[r²SCAN] CrSeI (F-43m): density = 5.14 g/cm³, energy above competing phases = 14 meV/atom, cohesive energy = 3.16 eV/atom
[PBE] monoclinic La2NiTiO6 (P2_1/m): density = 6.43 g/cm³, energy above competing phases = 63 meV/atom, cohesive energy = 6.55 eV/atom
[r²SCAN] tetragonal FeGa2 (I4/mmm), nonmagnetic calculation: density = 7.27 g/cm³, cohesive energy = 3.27 eV/atom, states at Fermi level = 0.935 per eV per atom
[r2SCAN+rVV10] triclinic TaTe2Br6 (P-1): density = 5.02 g/cm³, energy above competing phases = 19 meV/atom, cohesive energy = 3.21 eV/atom
[r²SCAN] CaW2O7 (Cmc21): density = 6.53 g/cm³, energy above competing phases = 70 meV/atom, cohesive energy = 6.37 eV/atom
[PBE] Heusler ScPt2In: density = 12.71 g/cm³, energy above competing phases = -3 meV/atom, cohesive energy = 5.28 eV/atom, states at Fermi level = 0.47 per eV per atom
[r²SCAN] TiNiP (Pnma): density = 6.19 g/cm³, energy above competing phases = -111 meV/atom, cohesive energy = 5.37 eV/atom, states at Fermi level = 0.62 per eV per atom
[PBE] monoclinic AgTaSiO5 (C2/c): density = 6.27 g/cm³, energy above competing phases = 24 meV/atom, cohesive energy = 6.13 eV/atom
[PBEsol] heazlewoodite (Ni3S2): density = 6.22 g/cm³, states at Fermi level = 0.38 per eV per atom; vs observed: density = 5.867 g/cm³ (rhombohedral, 300 K)
[PBEsol] tetragonal Ba(OH)Cl·2H2O (P4/nmm): density = 3.20 g/cm³
[PBEsol] monoclinic Cs3AuF6 (C2/m): density = 5.14 g/cm³
[r²SCAN] tetragonal Ti5Mo5Ge2B4 (I4): density = 7.26 g/cm³, energy above competing phases = 29 meV/atom, cohesive energy = 5.89 eV/atom, states at Fermi level = 0.46 per eV per atom